Task: estimate the HSEsol result for Ca3GaO [Pm-3m, #221] (+0.8% isotropic strain within the (001) plane).
Answer: mean density of states in a window of roughly ±0.2 eV centred on EF 0.525 states/eV per atom

Task: estimate the DFT-r2SCAN result for Ta3Mn [P4/mmm, #123].
Answer: mean density of states in a window of roughly ±0.2 eV centred on EF 1.002 states/eV per atom, mean magnitude of the group velocity on the Fermi surface 4.500 10⁵ m/s, isotropic shear modulus μ (Hill approximation) 51.45 GPa, Young's modulus (Voigt–Reuss–Hill average) 143.0 GPa, elastic stiffness c11 272.6 GPa and elastic stiffness c12 208.8 GPa

Q: What does r²SCAN-L give for TaRhCoZn [I-4m2] (at 10 GPa)?
A: The mean density of states in a window of roughly ±0.2 eV centred on EF is 0.358 states/eV per atom and the mean magnitude of the group velocity on the Fermi surface is 5.312 10⁵ m/s.

Task: estimate the DFT-PBEsol result for BaPdZn2Ga [Imm2, #44] (at 2 GPa).
Answer: mean density of states in a window of roughly ±0.2 eV centred on EF 0.493 states/eV per atom

Q: What does r²SCAN+rVV10 give for AgYGaSn [Pmmm, #47]?
A: The mean density of states in a window of roughly ±0.2 eV centred on EF is 0.330 states/eV per atom and the mean magnitude of the group velocity on the Fermi surface is 8.415 10⁵ m/s.

Q: What does DFT-PBEsol give for Hf4AgC2S [P-6m2, #187]?
A: The mean density of states in a window of roughly ±0.2 eV centred on EF is 0.502 states/eV per atom.

Q: What does vdW-DF-C09 give for barium antimonate (BaSb2O6) [P4/mmm, #123] (-1% isotropic strain within the (001) plane)?
A: The mean density of states in a window of roughly ±0.2 eV centred on EF is 0.345 states/eV per atom, the strain energy Es is 2.681 meV/atom and the average in-plane normal stress (+ tensile, − compressive) is -2.763 GPa.

Task: estimate the DFT-PBEsol result for MgGa5 [R32, #155].
Answer: mean density of states in a window of roughly ±0.2 eV centred on EF 0.346 states/eV per atom, unscreened plasma energy averaged over polarisation directions 9.668 eV, in-plane Drude plasma frequency 9.585 eV, bare c-axis plasma frequency ωp,c 9.832 eV, direction-averaged ρλ 7.113 10⁻¹⁶ Ω m² and ρ0λ within the basal plane 7.174 10⁻¹⁶ Ω m²